DFT results

## H/Ge(100)-(2×1) (1 ML, one H per dimer atom), Cl atom (in ClMoO2; bonded to Mo) of the adsorbed product of the step Ge-H* + MoO2Cl2 → Ge-MoO2Cl* + HCl, adsorption density 0.78 nm⁻²
HSE06 ΔSCF on r²SCAN+rVV10 geometries results
remark: its lab check passed, but had no case like this; the product may have lower forms; less sure, as electrons probably drifted into a level that the hole pulls down
Cl 2p3/2 BE (vs. E_vac of the adsorbate-free surface, one-point calibration to experiment): 203.84 eV

## Si(100)-(2×1), with one H on each dimer atom, Cl atom (in BCl2; bonded to B; one of 2 alike) of the adsorbed product of the step Si-H* + BCl3 → Si-BCl2* + HCl, coverage 0.85 per nm²
HSE06 ΔSCF on r²SCAN+rVV10 geometries results
remark: its lab check passed, but had no case like this; the product may have lower forms
Cl 2p3/2 BE (vs. E_vac of the adsorbate-free surface, one-point calibration to experiment): 204.74 eV

## pristine iridium (111) substrate, Cl atom (bonded to 3 Ir of the surface) of the adsorbed product of the step HfCl4 → HfCl3* + Cl*, adsorption density 0.98 nm⁻²
PBEsol ΔSCF on r²SCAN+rVV10 geometries results
remark: its lab check passed, but had no case like this; the product may have lower forms
Cl 2p3/2 BE (vs. E_F, one-point calibration to experiment): 198.88 eV

## AlN(0001) slab with a mixed top termination of 75% Al–NH2 and 25% Al–NH3, Cl atom (in Cl3Si; bonded to Si; one of 3 alike) of reacted SiCl4 (split into Cl3H2NSi (with NH2 from the slab, with no bond to the surface) and Cl (on Al)), adsorption density 1.00 nm⁻²
r²SCAN ΔSCF on r²SCAN+rVV10 geometries results
remark: its lab check passed, but had no case like this; the slab has an unscreened polarization field; the slab's own field lowers the top's lines by roughly 0.55 eV against the substrate's; other products may be lower
Cl 2p3/2 BE (vs. E_vac of the adsorbate-free surface, one-point calibration to experiment): 204.71 eV